[r²SCAN] La-Rh-Ga compound LaRh₂Ga₂ (I4/mmm): Drude plasma frequency = 4.50 eV, rms Fermi velocity ⟨v_F²⟩^(1/2) = 5.82 ×10⁵ m/s, bulk resistivity × electron mean free path = 15.2 ×10⁻¹⁶ Ω m², minimum plasma energy ħω_p = 3.47 eV, maximum plasma frequency = 6.06 eV, ρλ along the most favorable axis = 8.97 ×10⁻¹⁶ Ω m²